First-principles data

According to DFT (r2SCAN), the (010) surface of SrYCuSe3 (P21/m) (8.1 Å film) has an EA of 3.0 eV.

At the r2SCAN+rVV10 level, the (010) facet of Sn<sub>2</sub>PbK<sub>2</sub>Se<sub>4</sub> (C2/m) (4.2 Å film) (remark: doubtful: it includes the strain energy of another functional's geometry) shows an E<sub>surf</sub> of 0.3 J m-2.

At the hybrid DFT (HSE06) level, the (110) facet of ZnAgYLa (F-43m) (7.7 Å film) shows an electronic density of states near the Fermi level (within about 0.2 eV) of 0.873 states/eV per atom.

At the rev-vdW-DF2 level, the (100) facet of ZnAgMg<sub>2</sub>Ba (I4mm) (4.6 Å film) shows a calculated band gap of 0.0 eV.

At the DFT (r2SCAN) level, the (101) surface of RhPt4Al5 (P4/m) (11.3 Å film) shows a calculated band gap of 0.0 eV.

At the r2SCAN+rVV10 level, InCo<sub>4</sub>Se<sub>8</sub> (I-4m2) shows an electronic density of states near the Fermi level (within about 0.4 eV) of 0.522 states/eV per atom.

At the hybrid DFT (HSE06) level, the (100) facet of MgBaO<sub>2</sub> (P4/nmm) (11.8 Å film) shows an ionization potential of 4.9 eV.

According to hybrid DFT (HSE06), neutral interstitial Ti (Ti<sub>i</sub>) in Ni<sub>3</sub>TiSi<sub>4</sub> (Pm) (32-atom cell) (remark: doubtful: a label or description may not fit the structure that was computed) has an electronic density of states near the Fermi level (within about 0.4 eV) of 0.334 states/eV per atom.

At the DFT (r2SCAN) level, C14 TaCo2 (P63/mmc) shows an electronic density of states near the Fermi level (within about 0.4 eV) of 1.237 states/eV per atom, a spin polarization near E<sub>F</sub> of -15.69 % and a maximum atom-resolved spin moment of 1.688 Bohr magnetons.

According to hybrid DFT (HSE06), the (11-20) facet of CuYSi (P6<sub>3</sub>/mmc) (4.1 Å film) (remark: doubtful: it includes the strain energy of another functional's geometry) has an E<sub>surf</sub> of 1.5 J m-2.

According to DFT-PBEsol, substitutional Bi on the Te site (BiTe) (site 3 of 7) in Zn<sub>2</sub>Hg<sub>4</sub>CdTe<sub>7</sub> (Imm2) (1 in 14) has a substitutional energy of 1.3 eV.

At the DFT (r2SCAN) level, the (10-10) facet of ZnPd<sub>2</sub>CoSc<sub>4</sub> (R-3m) (4.0 Å film) shows an E<sub>surf</sub> of 1.5 J m-2.